Task: estimate the DFT (r2SCAN) result for triclinic FrRhS2O8 (P-1, no. 2).
Answer: formation enthalpy -1.5 eV/atom

Q: What does DFT (r2SCAN) give for orthorhombic Pt5RhNi6 (Immm, no. 71)?
A: The formation enthalpy is -0.1 eV/atom.